DFT results

At the DFT-PBE level, MnCo2Pd (P4mm) shows a formation energy per atom of 0.0 eV per atom.